Cr2HfTiN4 in P2/m, +3.6% shear strain between [100] and [010] / WC / magnetic moment: 0.51 μB/atom
MnFePtNi in P4mm, +3% biaxial strain in the (100) plane, other dimensions held / LDA / magnetic moment: 0.00 μB/atom
MnBi2Se4 in C2/m, -0.5% biaxial strain in the (001) plane / PBE / magnetic moment: 0.71 μB/atom
Na2VO3 in Cmc21, on the lattice of Na2SiO3 / r2SCAN / magnetic moment: 0.17 μB/atom
Sr2GeCrO6 in P-3m1 / HSE03 / magnetic moment: 0.20 μB/atom
Sr3ZrTiRuO9 in P3m1, -2.4% uniaxial strain along [0001] / HSE06 / magnetic moment: 0.13 μB/atom
Co5Cu in P-62m, +3.6% uniaxial strain along [1-100], other dimensions held / WC / magnetic moment: 1.35 μB/atom
Fe2RhCoAl4 in P4/mmm / PBE / magnetic moment: 0.14 μB/atom
Ir5CoAl6 in Cmmm / PBEsol / magnetic moment: 0.05 μB/atom
RuFeCl6, sheet / RPBE (remark: doubtful) / magnetic moment: 0.47 μB/atom
Sb2RuFeO6 in C2/m, at 5 GPa / PBE (remark: doubtful) / magnetic moment: 0.48 μB/atom
HfTiV2O8 in Pm, +2.4% biaxial strain in the (010) plane / PBEsol / magnetic moment: 0.17 μB/atom
FeTaTe4 in P-6m2 / rev-vdW-DF2 / magnetic moment: 0.28 μB/atom
GdPd3B in Pm-3m / revPBE / magnetic moment: 1.45 μB/atom
LiNiGe2O6 in C222 / r2SCAN / magnetic moment: 0.00 μB/atom
SnVOF5 in C2/m / PBE+U / magnetic moment: 0.12 μB/atom